DFT results

When an O atom (bonded to 2 In and 1 Ga; 2.95 Å from the defect) at interstitial H (charge +1; as a hydroxyl; nearest metals In at 2.5 Å, In at 2.5 Å, Zn at 2.6 Å, In at 2.7 Å and In at 2.7 Å) in InGaZnO4 (amorphous, low density, 4.75 g/cm³) is calculated with HSE06 on r²SCAN geometries (remark: such values missed their lab check; a learned potential made the glass), the C_Q (e²qQ/h) of ¹⁷O is 4.79 MHz.